First-principles data

Within r2SCAN+rVV10, antipolar orthorhombic (Pbca) Hf0.5Zr0.5O2 (clamped to the polar phase's (101) plane at +2% biaxial strain, in its own lowest orientation, one quasi-random Hf16Zr16O64 cell) (remark: not checked against measurements) is found to have a shortest cell edge in the pseudocubic setting of 5.044 Å, a middle pseudocubic lattice parameter of 5.141 Å and a longest pseudocubic lattice parameter of 5.272 Å.

Within r2SCAN on r2SCAN+rVV10 geometries, a surface O atom (bonded to 3 In, and to Mg of the adsorbate; 0.4 Å below the adsorbate-free surface's top heavy atom) beside the adsorbed product of the step O-H* + MgCp2 → O-Mg(C5H5)* + CpH on hydroxylated bixbyite In2O3(111), with 3.4 bridging OH per nm² (coverage 0.56 per nm²) (remark: the product may have lower forms) is found to have a net Bader charge of the oxygen atom in the ground state of -1.37 e and a Bader atomic charge q(O) in the core-hole final state, hole charge counted of -0.85 e.

Within ωB97M-V/SMD//B3LYP-D4, the aqueous oxidation of the Ge-Ge bond of GeH-Ge at a corner of a ten-atom cage cut from germanium and capped with H, as on a (111) face (a cluster model of germanium) by H2O2 (3 further explicit waters, etchant at 1 mol/L, one-step oxidation) (remark: this method missed its lab check; the change with temperature is unreliable; B3LYP-D4 and ωB97M-V disagree, so the saddle may be misplaced; probably too high, as this functional overestimates saddles with a long O-O bond; ωB97M-V's barriers for Ge and SiGe are far above those from measured etch rates) is found to have an effective activation Gibbs energy at 80 °C (maximum rise above the lowest preceding minimum, reactants included) of 185.8 kJ/mol and a log10 of the per-bond transition state theory rate in s⁻¹ at 80 °C in 1 M etchant of -14.6.

aqueous-phase Ge-O bond scission by H3PO4 in the SiGe oxide model cluster Ge(OH)F2-OSiH3 (associative attack at 1 molar etchant, with 3 more water molecules included explicitly) was studied in ωB97M-V/SMD//B3LYP-D4 (remark: this method missed its lab check), where its ΔGRC relative to isolated reactants (T = 25 °C) equals 10.3 kJ/mol, its first transition-state free energy with respect to infinitely separated reactants (germanium–oxygen bond formation and hydrogen transfer, 25 °C) equals 15.5 kJ/mol, its relative Gibbs energy of intermediate 1 (adduct, 25 °C, separated reactants = 0) equals -8.9 kJ/mol, its Gibbs free energy of TS2 (Ge–O bond formation) relative to the separated reactants at 25 °C equals 4.4 kJ/mol, its free energy of intermediate 2 (an adduct) with respect to the isolated reactants at 25 °C equals -18.6 kJ/mol and its Gibbs free energy change for forming the third intermediate (adduct) from the isolated reactants at 25 °C equals -9.7 kJ/mol.

A complex of Si-site Ga and Si-site vanadium in 4H-carborundum [P6_3mc, hexagonal] (Si_h–Si_k site pair, M(q = 0) = 0 μ_B, M(q = -1) = 1 μ_B) was studied in DD-r2SCAN (remark: such values missed their lab check), where its Eem for electron capture at q = 0 (vertical, if radiative) equals 1.46 eV, its vertical optical transition energy for electron ionization at q = -1 equals 2.18 eV, its classical (Franck-Condon) emission energy for radiative hole capture at charge -1 equals 1.33 eV and its vertical photoionization energy for hole emission from charge state 0 equals 2.05 eV.

N-site Sb (Sb_{N}) in tetragonal Ta4N3 [I4/mmm, tetragonal] (vacancy-ordered rock-salt structure, lowest-energy inequivalent site) was studied in RPBE on r2SCAN geometries (remark: not checked against measurements), where its E_sol(Sb) vs. bulk Sb and N2 equals 9.06 eV.

Within ωB97M-V//ωB97X-D3(BJ), the gas-phase dissociation Nb(iPr)F4 → Nb(iPr)F3 + F (remark: not checked against measurements) is found to have a D_0 of 5.34 eV.

An N atom (in Cl2H3N2Si; bonded to 2 H and N; accepting an H bond from N, donating an H bond to N) of the adsorbed product of the step N-SiCl3* + N2H4 → N-SiCl2(NHNH2)* + HCl (earlier: SiCl4 binds at N-H and loses Cl as HCl) on β-Si3N4(0001) surface with 6.0 NH2 and 6.0 NH groups per nm² (adsorption density 0.67 nm⁻²) was studied in r2SCAN on r2SCAN+rVV10 geometries (remark: the product may have lower forms), where its net Bader charge of the nitrogen atom in the ground state equals -0.80 e, its Bader atomic charge q(N) in the core-hole final state, hole charge counted equals -0.92 e and its extra electrons in the adsorbate's Bader volumes with the core hole relative to the ground state (overestimate of charge transfer) equals 0.12.

Within PBEsol ΔSCF on r2SCAN geometries, an added N atom (bonded to 1 Si at 1.74 Å and 3 Mo at 2.14 Å; 1.5 Å outside the electrode's outer plane) at N on O's site (1.5 Å outside the electrode's outer plane) in a stack of amorphous SiO2 film with Mo(110) top and bottom electrodes and 1.8 × 10¹⁴ cm⁻² of extra oxygen (remark: atoms' shifts narrowly missed their lab check; one small model of the interface; the stack has a lower, rebuilt form; the oxide's binding energies are probably too high) is found to have a N 1s CEBE (zero at EF, scale calibrated to one measured line) of 397.33 eV.

Ir(EtCp)(cod) adsorbed on Ir(111) precovered with 3.7 CO per nm² (1.61 nm² cell, cod: 1,5-cyclooctadiene) was studied in rev-vdW-DF2 (remark: this method missed its lab check on clean surfaces), where its E_ads (negative if bound) equals -1.40 eV.

substitutional Mg on one Al site 5.7 Å below the Al-terminated NiAl(100) surface was studied in BEEF-vdW on rescaled rev-vdW-DF2 geometries (remark: the same calculation in rev-vdW-DF2 missed its lab check on pure metals; the clean slab may be magnetic), where its formation energy of substitutional Mg on the Al site (referenced to the elemental solids) equals 0.88 eV.

CuI [F-43m] (in tension along [100], other stresses relaxed) was studied in r²SCAN (remark: past the first instability in r2SCAN), where its true stress σ at a tensile strain of 45% equals 13.4 GPa, its true stress σ at a tensile strain of 47.5% equals 13.8 GPa, its true stress σ at a tensile strain of 50% equals 14.1 GPa, its true stress σ at a tensile strain of 52.5% equals 14.4 GPa, its true stress σ at a tensile strain of 55% equals 14.6 GPa and its true stress σ at a tensile strain of 57.5% equals 14.7 GPa.

Within RPBE, in-plane diffusion of Mo in the Σ3 (112)/[1-10] symmetric tilt GB of BCC W (remark: the same calculation in r2SCAN missed its lab check) is found to have a Q along [1-10] (formation + migration) of 4.38 eV, a Q along [11-1] (formation + migration) of 4.19 eV, an activation energy in the easiest direction minus the bulk value of -0.64 eV and a minimum Qgb plus segregation energy, relative to lattice diffusion of -0.67 eV.

The band of the Si-O stretch of OH bonded to Si (mixed with the motion of the slab's own bonds; the lower in wavenumber of 2 such; 2 modes per cell) at the reacting site after the step O-H* + SiH3(NiPr2) → O-SiH3* + HNiPr2 on amorphous SiO2 with a surface OH density of 4.1 nm⁻² (cell area 1.5 nm²) was studied in r2SCAN+rVV10 (remark: not checked against measurements; one small patch, and a learned potential made the glass; the product may have lower forms), where its IR intensity per cell with the field normal to the surface equals 27 km/mol.

A Zn atom (bonded to 4 O; 3.91 Å from the defect) at interstitial H (charge -1; as H on metal; nearest metals Ga at 1.6 Å, Ga at 1.8 Å, Ga at 2.8 Å, In at 3.0 Å and Ga at 3.2 Å) in non-crystalline In–Ga–Zn oxide with [In]:[Ga]:[Zn] = 1:2:1 was studied in r²SCAN (remark: not checked against measurements; a learned potential made the glass; usually not the lowest form at this charge; without the cell's charged background, about 0.2 eV higher per unit of positive charge; with the core hole its sign may differ), where its initial-state Zn 1s core-level binding energy shift relative to the Zn average in the defect-free film equals -0.65 eV and its initial-state Zn 1s core-level binding energy shift relative to the same atom in the defect-free structure equals 0.03 eV.

In-site Gd (Gd_{In}) in rhombohedral ZnInGaO4 (IGZO) [R3m, rhombohedral] (single-mode relaxation time approximation, ordered lattice, neutral defects, n_def = 1e20 cm⁻³, T = 300 K) was studied in r2SCAN + T-matrix and Boltzmann transport (remark: this method missed its lab check; the real, disordered material conducts heat much less well), where its frequency below which phonons carry 50% of the heat equals 1.7 THz and its mean free path below which phonons carry 50% of the heat equals 190 nm.

The Ca–Cl complex (Ca_{Ga}–Cl_{O}) in beta-gallia (lowest-energy configuration for each charge state) was studied in DD-r2SCAN (remark: not checked against measurements), where its relaxation volume in charge state 0 equals 21.5 Å^3, its strain derivative of the formation energy in charge state 0 under tensile biaxial strain in the (001) plane equals -327 meV/% and its strain coefficient of the formation energy for uniaxial stress along [100], tension positive, charge state q = 0 equals -70 meV/%.

C2H4 on clean In0.5Ga0.5As(110) (molecular adsorption, coverage 0.69 nm⁻²) was studied in HSE06-D3//r2SCAN+rVV10 (remark: the same calculation in r2SCAN+rVV10 missed its lab check; the alloy is an ordered stand-in), where its adsorption energy E_ads (negative = exothermic) equals -0.63 eV.

An O atom (bonded to 3 In and 1 Zn; 3.38 Å from the defect) at an O vacancy (charge +2; the missing O was bonded to 3 In; nearest metals In at 2.0 Å, In at 2.0 Å, In at 2.2 Å, In at 3.4 Å and In at 3.4 Å) in indium zinc oxide (amorphous, 2 In per 1 Zn) was studied in r²SCAN (remark: not checked against measurements; a learned potential made the glass; without the cell's charged background, about 0.2 eV higher per unit of positive charge; with the core hole its sign may differ), where its initial-state O 1s core-level binding energy shift relative to the O average in the defect-free film equals -0.16 eV and its initial-state O 1s core-level binding energy shift relative to the same atom in the defect-free structure equals -0.29 eV.

Within LDA, polar orthorhombic HfO2 (space group Pca2_1) with 6.25% of the cations replaced by Y and 3.12% by W (0 GPa, Hf29Y2WO64 quasirandom supercell, single configuration) (remark: not checked against measurements) is found to have a mean electronic dielectric constant of 5.21.

Within HSE06 (relaxed in HSE06), interstitial H in a non-crystalline In-Al-Zn mixed oxide (In:Al:Zn = 3:1:2 by moles of metal) (EF at CBM, ½H2 as reference state, 154-atom structure no. 4) (remark: a learned potential made the glass; the activation energy is too high, to judge by measurements on In-Ga-Zn oxides) is found to have an E_form,min + E_mig (long-range), charge +1 of 0.25 eV.

an O vacancy with 2 Al in place of 2 Hf beside it near the interface of amorphous HfO2 on amorphous InGaZnO4 (5.7 Å into the amorphous HfO2 from interface 1) was studied in HSE06 (remark: one site in one model; the defect moves or rebonds away from this site; this method missed its lab check), where its isotropic 17O hyperfine splitting constant of the atom bearing the most spin density, in the +1 charge state equals -41.3 MHz.

the attack of aqueous F⁻, accompanied by NH4⁺, that breaks the Si–Si bond of the Si cluster model Si(SiH3)3-SiH3 (3 additional explicit water molecules, 1 M preassociated etchant, direct pathway without adduct formation) was studied in r2SCAN-D4/SMD//B3LYP-D4 (remark: this method missed its lab check; the change with temperature is unreliable), where its log10(k_Eyring/s⁻¹) per bond at 80 °C with 1 mol/L pre-associated etchant equals -9.5.

Within ωB97M-V/SMD//B3LYP-D4, the ZrO2 model cluster Zr(OH)3-OZr(OH)3 at the first transition state of its zirconium–oxygen bond cleavage by H3PO4 in aqueous medium (6 further explicit waters, etchant at 1 mol/L, a path on which the metal first binds the new group; at this point: Zr-O forms) is found to have a Wiberg bond order between the central Zr and the leaving O of 0.56, a net atomic charge of the zirconium centre from intrinsic atomic orbitals of 1.76 e, an IAO partial charge of the leaving oxygen atom of -0.79 e and a WBI(Zr–O, forming) of 0.12.